Calculated properties

According to r2SCAN+rVV10, the band of the symmetric C-H stretch of CH3 bonded to N (2 modes per cell) at the reacting site after the step O-SiMe3* + Sn(NMe2)4 → O-Sn(NMe2)3* + SiMe3(NMe2) (earlier: SiMe3(NMe2) binds at O-H and loses NMe2 as HNMe2) on α-cristobalite SiO2(101) with 4.9 single silanols per nm² (1.6 nm² cell) (remark: such values missed their lab check in r2SCAN+rVV10; the product may have lower forms) has a harmonic vibrational frequency (intensity-weighted average) of 2972 cm^-1, a ν_anh (Morse estimate) of 2814 cm^-1 and a harmonic wavenumber ν̃ of the deuterated analogue (D instead of H) of 2152 cm^-1. According to rev-vdW-DF2, the band of the bend of SiH bonded to three Si (8 modes per cell) beside the reacting site before the step GaCl3(g) → GaCl2* + Cl* (at two bonded surface atoms (bare Si and bare Si)) on H/Si(110) (H-capped everywhere but the reacting site) (1.3 nm² per periodic cell) has a harmonic vibrational frequency (intensity-weighted average) of 604 cm^-1.